DFT results

Within revPBE, TiSi3O8 (P2/m) is found to have a hole effective mass (harmonic mean over directions) of 1.713 m_0.
ordered Cd$_{0.5}$Zn$_{0.5}$Sn$_2$O$_5$ (Amm2, #38) (on the lattice of MgZnSn4O10) was studied in GGA-PBEsol (remark: doubtful), where its hole effective mass (harmonic mean over directions) equals 1.206 m_0.
NaCsTe (P4/nmm) was studied in GGA-PBEsol (remark: doubtful), where its hole effective mass (harmonic mean over directions) equals 1.212 m_0.
hexagonal WO3 (P6/mmm) (+1% uniaxial strain along [11-20]) was studied in GGA-PBE (remark: doubtful), where its hole effective mass (harmonic mean over directions) equals 1.929 m_0.
ordered AgAl$_{0.5}$Ga$_{0.5}$S$_2$ (I$\bar{4}$, #82) was studied in WC, where its hole effective mass (harmonic mean over directions) equals 0.575 m_0.
ordered In$_{0.5}$Ga$_{0.5}$N (P3m1, #156) (-1.5% biaxial strain in the (11-20) plane) was studied in AM05, where its hole effective mass (harmonic mean over directions) equals 0.166 m_0, its strain-induced change in total energy equals 5.122 meV atom⁻¹ and its mean in-plane stress σ$_∥$ (positive = tensile) equals -4.058 GPa.
Within GGA-PBEsol, Ta$_3$VO$_{10}$ (Pm, #6) (+3% biaxial strain in the (001) plane, other dimensions held) (remark: doubtful) is found to have a hole effective mass (harmonic mean over directions) of 3.084 m_0.
Pb$_3$ZrTi$_2$O$_9$ (Pm, #6) (-0.5% uniaxial strain along [010]) was studied in GGA-PBEsol (remark: doubtful), where its hole effective mass (harmonic mean over directions) equals 0.514 m_0.
Y$_4$SiO$_8$ (C2/m, #12) (at 1.5 GPa) was studied in r²SCAN (remark: doubtful), where its hole effective mass (harmonic mean over directions) equals 3.990 m_0.
CdZn3O4 (Cm) was studied in TASK, where its hole effective mass (harmonic mean over directions) equals 0.679 m_0.
Within r2SCAN+rVV10, ordered In$_{0.75}$Ga$_{0.25}$Se$_{0.75}$S$_{0.25}$ (P3m1, #156) is found to have a hole effective mass (harmonic mean over directions) of 0.263 m_0, a G$_{VRH}$ of 16.48 GPa, a polycrystalline Young's modulus (Hill) of 41.62 GPa, an elastic constant C$_{11}$ of 79.23 GPa and an elastic constant C$_{12}$ of 26.14 GPa.
Within GGA-PBEsol, sodium germanate (Na$_2$GeO$_3$) (Cmc2$_1$, #36) is found to have a hole effective mass (harmonic mean over directions) of 3.312 m_0.
Within DFT-LDA, TiSiC2 (P3m1) (+3% biaxial strain in the (0001) plane) (remark: doubtful) is found to have a hole effective mass (harmonic mean over directions) of 1.415 m_0.
ordered ZnS$_{0.5}$Se$_{0.5}$ (P3m1, #156) (+1% biaxial strain in the (0001) plane) was studied in GGA-PBE, where its hole effective mass (harmonic mean over directions) equals 0.318 m_0, its strain-induced change in total energy equals 1.725 meV atom⁻¹ and its mean in-plane stress σ$_∥$ (positive = tensile) equals 1.250 GPa.
PbGeO2 (P4/nmm) was studied in GGA-PBE (remark: doubtful), where its hole effective mass (harmonic mean over directions) equals 1.084 m_0.
Ba$_2$PbTiO$_6$ (Fm$\bar{3}$m, #225) was studied in GGA-PBEsol, where its hole effective mass (harmonic mean over directions) equals 1.120 m_0, its G$_{VRH}$ equals 86.38 GPa, its polycrystalline Young's modulus (Hill) equals 216.6 GPa, its elastic constant C$_{11}$ equals 265.2 GPa, its elastic constant C$_{12}$ equals 87.42 GPa and its elastic constant C$_{44}$ equals 84.73 GPa.
Within PBE+U, K$_2$AgFeF$_6$ (Fm$\bar{3}$m, #225) (+2% uniaxial strain along [111], other dimensions held) (remark: not the ground state; doubtful) is found to have a hole effective mass (harmonic mean over directions) of 1.702 m_0.
Within GGA-PBE, ordered In$_{0.25}$Ga$_{0.75}$N (Pm, #6) (+2% uniaxial strain along [010]) is found to have a hole effective mass (harmonic mean over directions) of 0.290 m_0, a strain-induced change in total energy of 3.481 meV atom⁻¹ and a uniaxial tensile stress (negative in compression) of 4.394 GPa.
Within GGA-PBEsol, InGaAl2O6 (R3) (+3% uniaxial strain along [11-20]) (remark: doubtful) is found to have a hole effective mass (harmonic mean over directions) of 1.624 m_0.
Within mBJ, InSc$_2$BN$_4$ (P3m1, #156) is found to have a hole effective mass (harmonic mean over directions) of 0.756 m_0.
Within GGA-PBE, HfTi2SiO8 (C2/m) (+1% biaxial strain in the (001) plane) is found to have a hole effective mass (harmonic mean over directions) of 2.382 m_0, a strain-induced change in total energy of 2.249 meV atom⁻¹ and a mean in-plane stress σ$_∥$ (positive = tensile) of 3.575 GPa.
Within GGA-PBE, HfSi2O6 (C222) (+1.2% shear strain between [100] and [001]) (remark: doubtful) is found to have a hole effective mass (harmonic mean over directions) of 1.998 m_0.
Ge$_2$Sc$_2$Se$_5$ (P$\bar{3}$m1, #164) was studied in DFT-LDA, where its hole effective mass (harmonic mean over directions) equals 1.038 m_0.
Within WC, ordered Ge$_{0.5}$Si$_{0.5}$S$_2$ (I$\bar{4}$, #82) (+3.6% uniaxial strain along [110]) (remark: doubtful) is found to have a hole effective mass (harmonic mean over directions) of 1.155 m_0.
Within GFN1-xTB (tight binding), TiO2-II (Pbcn) (-3% uniaxial strain along [010], other dimensions held) is found to have a hole effective mass (harmonic mean over directions) of 0.980 m_0, a strain-induced change in total energy of 6.370 meV atom⁻¹ and a uniaxial tensile stress (negative in compression) of -7.648 GPa. When unstrained TiO2 (anatase, I41/amd) is measured, the hole mass is 0.8 m_e.
cubic perovskite PTO was studied in GGA-PBEsol (remark: doubtful), where its hole effective mass (harmonic mean over directions) equals 0.410 m_0.
Within rev-vdW-DF2, YGaN2 (R-3m) is found to have a hole effective mass (harmonic mean over directions) of 0.672 m_0, an elastic constant C$_{11}$ of 299.9 GPa, an elastic constant C$_{12}$ of 134.3 GPa, an elastic constant C$_{13}$ of 90.28 GPa and an elastic constant C$_{33}$ of 323.0 GPa.
SnSi2 (Imm2) (+3.38% shear strain between [010] and [001]) was studied in r²SCAN, where its hole effective mass (harmonic mean over directions) equals 0.151 m_0, its strain-induced change in total energy equals 5.273 meV atom⁻¹ and its shearing stress equals 2.026 GPa.
ordered In$_{0.6}$Al$_{0.4}$Sb (C2, #5) (on the lattice of Ga3Al2Sb5) was studied in TPSS, where its hole effective mass (harmonic mean over directions) equals 0.151 m_0.
Within GGA-PBE, PbGe$_2$SiO$_8$ (C2, #5) (remark: doubtful) is found to have a hole effective mass (harmonic mean over directions) of 4.417 m_0.
Ba$_2$SrSi$_6$N$_2$O$_{12}$ (P3, #143) (at 12 GPa) was studied in r²SCAN, where its hole effective mass (harmonic mean over directions) equals 2.024 m_0.
Pb$_4$CdSnTe$_6$ (P$\bar{3}$m1, #164) was studied in DFT-LDA, where its hole effective mass (harmonic mean over directions) equals 0.181 m_0.